Computed values

crystal	system	functional	remark	Se 3d core-level shift vs. the average line in pristine monolayer WSe2 [eV]	initial-state part of the Se 3d shift (relative to the mean line inside the monolayer WSe2 without the defect) [eV]	final-state (screening) part of the Se 3d shift (relative to the mean line inside the monolayer WSe2 without the defect) [eV]
single-layer WSe2 with an amorphous HfO2 overlayer	Se atom (bonded to 3 W at 2.49 to 2.50 Å; 3.5 Å from the defect's centre; 1.4 Å into the monolayer WSe2 from the other interface) at a Se vacancy (charge 0; 1.6 Å into the monolayer WSe2 from the interface) in a stack	PBEsol ΔSCF on HSE06+D3(BJ) geometries	atoms' shifts narrowly missed their lab check; one small model of the interface	-0.13	-0.13	0.00